First-principles data

According to r2SCAN, C on O's site in alpha-Al2O3 in R-3c (charge -2) (remark: such values missed their lab check) has an initial-state O 1s BE shift vs. pristine bulk (one atom at 1.7 Å from the defect center, lower-valued of 2 distinct environments there) of -0.90 eV, an initial-state O 1s core-level shift (CLS, binding-energy scale) from pristine bulk for one atom in the shell 1.7 Å from the defect center, higher in value of the shell's 2 site classes of -0.84 eV, an initial-state chemical shift of the oxygen 1s binding energy for one atom 2.2 Å from the centre of the defect, referenced to the perfect lattice of -0.44 eV, an initial-state O 1s core-level binding-energy shift relative to the perfect crystal, averaged over 2 atoms 2.6 Å from the defect center of -0.51 eV, an initial-state chemical shift of the oxygen 1s binding energy for one atom 3.0 Å from the centre of the defect, referenced to the perfect lattice of -1.88 eV and an initial-state chemical shift of the oxygen 1s binding energy for one atom 3.3 Å from the centre of the defect, referenced to the perfect lattice of -1.15 eV. According to HSE06, hexagonal Ba5Al5Sn in No. 187 (relaxed using the r2SCAN functional) has a ρλ along the a axis at constant λ of 46.6 ×10⁻¹⁶ Ω m², a (ρ₀λ)_c, constant mean free path of 58.5 ×10⁻¹⁶ Ω m² and a ρλ (constant λ, from direction-averaged σ) of 50.0 ×10⁻¹⁶ Ω m². At the LDA level, GaN in the zinc blende structure with magnesium occupying 6.25% of the cation sites and compensating vacancies at 2.08% of the nitrogen sites (σ = 0, single SQS configuration, Ga45Mg3N47) (remark: not checked against measurements) shows an a-axis lattice constant of 4.477 Å. According to optB86b-vdW on r²SCAN geometries, vacancy-mediated migration of Ru in cubic TiN in No. 225 (N-substitutional, in a pair with V_N, rich limits at Δμi = 0 or zero vacancy formation energy, whichever is reached first, without other compounds) (remark: the same calculation in r2SCAN missed its lab check; diffusion in real samples may be far faster) has an activation energy for diffusion including vacancy formation in the titanium-rich limit of 2.72 eV and an activation energy for diffusion including vacancy formation in the nitrogen-rich limit of 5.23 eV. According to r²SCAN + one-dimensional multiphonon theory with HSE06 coupling, Ga on Zn's site next to a vacancy of O in InGaZnO4 in P2/m (with its cations ordered, on the O site with 2 Ga + 2 Zn neighbours at a mean 1.99 Å, net spin 1 μB at charge +2 and 0 μB at charge +1, in a metastable form at charge +2) (remark: one charge is never the lowest (negative U); the pair isn't bound at some charges; from an extrapolated curve; near or past the s-wave limit, so it only shows fast capture; such values missed their lab check badly, and real capture can be far faster) has a σn(T = 300 K) for direct multiphonon capture of an electron at a defect of charge +2 of 6.7e-12 cm². At the r²SCAN+rVV10 level, hexafluorobutadiene adsorbed on bare NiAl(110) (undissociated, 1.08 molecules/nm²) (remark: at best metastable, as a reacted form is lower in r2SCAN+rVV10) shows a deformation energy of the substrate of 0.00 eV, an adsorbate deformation energy of 0.06 eV, an adsorbate-surface interaction energy E_int at the adsorbed geometry of -0.57 eV and an Ec^nl contribution to E_ads of -0.37 eV. According to r2SCAN, Ti migration by the vacancy mechanism in Ti in P63/mmc (self-diffusion) has a relaxation volume Ω_rel of the lowest-energy state of -6.4 Å³ and a defect relaxation volume in the saddle-point configuration of -7.0 Å³. At the HSE06 level, the Ge_Si-H_i associate in alpha-quartz SiO2 in No. 154 (charge 0, spin 1/2, about C1 symmetry, nucleus: O with 2 Si at 1.61 to 1.62 Å, 2.79 Å from the atom with the most spin) (remark: this charge is never the stable one) shows a ¹⁷O principal hyperfine coupling constant (smallest in magnitude) of -54.6 MHz, an intermediate-magnitude principal value of the ¹⁷O hyperfine tensor of -54.8 MHz, a ¹⁷O principal hyperfine coupling constant (largest in magnitude) of -82.0 MHz and an A_iso^core(¹⁷O) of 6.31 MHz. According to transition-state theory with Eckart tunneling on r²SCAN-D4//ωB97X-D3(BJ), the bimolecular oxidative-addition reaction between Pt(CH2CHCH2)2(g) and HI(g) producing PtH(CH2CHCH2)2I(g) (remark: the same calculation in ωB97M-V missed its lab check on rates; may be far slower at low pressure) has a log10 rate constant (cm3 molecule-1 s-1, 100 °C, high-P limit) of -14.5, a log10 rate constant (cm3 molecule-1 s-1, 200 °C, high-P limit) of -14.2, a log10 rate constant (cm3 molecule-1 s-1, 300 °C, high-P limit) of -14.0 and a log10 rate constant (cm3 molecule-1 s-1, 400 °C, high-P limit) of -13.9. At the ωB97M-V//ωB97X-D3(BJ) level, the gas-phase abstraction Mo(PhEt)2 + H → Mo(cyclo[C(CHCH3)CHCHCHCHCH])(PhEt) + H2 (PhEt: ethylbenzene) shows an Eckart κ(T) for the highest transition state at T = 100 °C of 3.1, an Eckart κ(T) for the highest transition state at T = 200 °C of 2, an Eckart κ(T) for the highest transition state at T = 300 °C of 1.6 and an Eckart κ(T) for the highest transition state at T = 400 °C of 1.4. According to r²SCAN+rVV10, RuO4 adsorbed on W(110), with half a layer of O in threefold hollows (2×1) (coverage 0.88 per nm², intact) (remark: at best metastable, as a reacted form is lower in r2SCAN+rVV10) has a deformation energy of the substrate of 1.67 eV, an adsorbate deformation energy of 3.96 eV, an adsorbate-surface interaction energy E_int at the adsorbed geometry of -9.68 eV, an Ec^nl contribution to E_ads of -0.52 eV, an adsorption ΔZPE of 0.03 eV and a highest harmonic vibrational frequency of the adsorbate of 986 cm-1. According to HSE06, V_O in monoclinic ZrO2 in No. 14 (charge +1, spin 1/2, on the O site with 3 Zr at a mean 2.09 Å, about C1 symmetry, nucleus: O with 4 Zr at 2.13 to 2.31 Å, 6.09 Å from the atom with the most spin) has an atomic p spin population ρp (PAW sphere) of 0.006 electrons. At the r²SCAN + a Boltzmann size-effect model level, CrB-type VB in No. 63 (J ⟂ [10-1] within the (111) surface plane, single crystal, Fuchs-Sondheimer-type diffuse surfaces with p = 0) (remark: not checked against measurements; its bulk resistivity comes from a calculation that missed its lab check) shows a resistivity of a 5 nm wide square wire at 295 K of 30.6 μΩ-cm, a resistivity of a 10 nm wide square wire at 295 K of 19.7 μΩ-cm and a resistivity of a 20 nm wide square wire at 295 K of 14.1 μΩ-cm. At the PBEsol on r²SCAN+rVV10 geometries level, rutile-type TiO2 ((110) film clamped to the lattice of RhO2, space group Cmm2, the ideal rutile cell's axes a ≤ b) (remark: this method missed its lab check) shows an electronic contribution to the permittivity along a of 7.58, an ε^∞_bb of 7.58 and an optical-frequency dielectric constant for E ∥ c of 8.14. According to PBE0-D3(BJ)/SMD//B3LYP-D4 with 12 explicit outer waters, the aqueous equilibrium C10H14N2O8²⁻ ⇌ C10H13N2O8³⁻ + H⁺ (ligand, in any protonation state: ethylenediaminetetraacetate) (remark: the method's mean absolute error on like measurements is 1.6 log units) has a pKa value at 25 °C of 8.6. According to r²SCAN-D4//ωB97X-D3(BJ), the gas-phase dissociative ionization e⁻ + GaMe(OH)2 → Ga(OH)2 + CH3⁺ + 2 e⁻ (remark: not checked against measurements) has a thermochemical onset at 0 K of 13.11 eV. According to ωB97M-V/C-PCM//B3LYP-D4, the aqueous cleavage of the Si-Si bond of SiH(OH)-SiH2 in the ring SiH(OH)(SiH2)4 (a cluster model of amorphous silicon) by HF (3 further explicit waters, etchant at 1 mol/L, associative path) (remark: this method missed its lab check) has a complexation free energy at 25 °C (reactant complex minus separated reactants) of 23.4 kJ mol⁻¹, a G_rel of the 1st TS (Si–F formation with 2-fold H transfer, 25 °C, separated reactants as reference) of 67.5 kJ mol⁻¹, a Gibbs free energy of the first intermediate (adduct) relative to the separated reactants at 25 °C of 58.1 kJ mol⁻¹, a ΔG_TS2 (Si-Si breaking, T = 25 °C, relative to the free reactants) of 78.4 kJ mol⁻¹, a free energy of intermediate 2, with the bond cleaved and a new group on the centre, relative to the isolated reactants at 25 °C of 63.8 kJ mol⁻¹ and a Gibbs free energy of the product complex relative to the separated reactants at 25 °C of -98.7 kJ mol⁻¹. At the r²SCAN+rVV10//rev-vdW-DF2 level, the reaction Ru(dmbd)(CO)3* → Ru(CH3C(CH)C(CH2)CH3)(CO)3* + H* on Ru(10-11) (dmbd: 2,3-dimethylbutadiene) (remark: this method puts whole depositions too far uphill) shows a reaction energy for separately adsorbed reactants and products of -0.51 eV. At the r²SCAN + spin-orbit coupling level, hexagonal Al5W in No. 182 (relaxed using the r2SCAN functional) shows a specific Sharvin conductance, (0001) plane of 0.273 ×10¹⁵ S/m², a specific Sharvin conductance, (10-10) plane of 0.321 ×10¹⁵ S/m², a specific Sharvin conductance, (11-20) plane of 0.327 ×10¹⁵ S/m² and a specific Sharvin conductance, (10-11) plane of 0.307 ×10¹⁵ S/m². According to harmonic transition-state theory on RPBE//rev-vdW-DF2, the loss of one F atom from adsorbed SiF3 to the Rh(211) surface, leaving SiF2* and F* has a base-10 logarithm of the forward reaction rate constant in s⁻¹ at 200 °C of 2.6, a base-10 logarithm of the forward reaction rate constant in s⁻¹ at 300 °C of 4.4, a base-10 logarithm of the forward reaction rate constant in s⁻¹ at 400 °C of 5.6 and a log10(k_rev/s⁻¹) at 300 °C, per site at unit coverages of 7.9. According to r²SCAN+rVV10, a free-standing (011) film of 8 cation layers cut from polar orthorhombic (Pca21) HfO2 (polar axis c, with 2 H2O taken up on each face per 37 Å² cell) (remark: not checked against measurements; sensitive to the arrangement of H; the k-mesh can miss a band edge) has an ionisation potential at the positive polar surface of 3.88 eV, an ionization energy of the negative polar surface of 6.32 eV, a P+ surface electron affinity of 0.87 eV, a χ (P⁻ surface) of 3.31 eV and a calculated band-gap energy (counting any surface states) of 3.0 eV. At the r²SCAN-D4//ωB97X-D3(BJ) level, the gas-phase dissociative electron attachment e⁻ + CuF(dmap) → Cu(dmap)⁻ + F (dmap: 1-dimethylamino-2-propoxo) (remark: not checked against measurements) shows a thermochemical onset at 0 K of 4.24 eV. According to r2SCAN, a Ga atom (neighbours O at 1.84, 1.86, 1.87 and 1.89 Å; nearest metal Ga at 3.08 Å; 4.4 Å from the defect) at an O vacancy (charge +1; the missing O was bonded to 1 In and 2 Ga; nearest metals Ga at 1.6 Å, Ga at 1.7 Å, In at 2.6 Å, Ga at 3.3 Å and In at 3.7 Å) in a-InGaO (In:Ga = 1:5) (remark: not checked against measurements; a learned potential made the glass; this method's Ga and In couplings were 30 to 70% too small in two measured radicals; the isotropic part lacks core polarization; this form is never the stable one in HSE06) has an a_iso for ⁶⁹Ga of 90.3 MHz, a ⁶⁹Ga principal hyperfine coupling (smallest in magnitude) of 86.6 MHz, a ⁶⁹Ga hyperfine principal value (intermediate in magnitude) of 87.2 MHz and a principal ⁶⁹Ga HFCC (largest in magnitude) of 97.1 MHz. At the rev-vdW-DF2//r²SCAN+rVV10 level, methoxytrimethylsilane adsorbed on pristine Mo(110) (simulation cell cross-section 1.12 nm²) (remark: this method missed its lab check on desorption) shows a non-dissociative adsorption energy (negative if bound) of -0.85 eV.